Simulation summary

r²SCAN run on CsCl-type LaTl, (2 1 1) surface finished: vacuum work function = 3.0 eV
r²SCAN run on Ca3Cu4Sn4 (Immm), (015) surface finished: vacuum work function = 3.8 eV
r²SCAN run on Hf₂Nb₂C₃ (R-3m), (10-14) surface finished: vacuum work function = 3.3 eV
r²SCAN run on AuSn3Se2 (I4/mmm), (001) surface finished: vacuum work function = 4.0 eV
r²SCAN run on Sc₈N₅ (R-3m), (0001) surface finished: vacuum work function = 4.3 eV
r²SCAN run on CuNiSe2 (P-1), (010) surface finished: vacuum work function = 5.5 eV
r²SCAN run on TlCu₄Te₃ (P4/mmm), (0 0 1) surface finished: vacuum work function = 3.4 eV
r²SCAN run on Y₃ZnN (Pnma), (0 0 1) surface finished: vacuum work function = 2.5 eV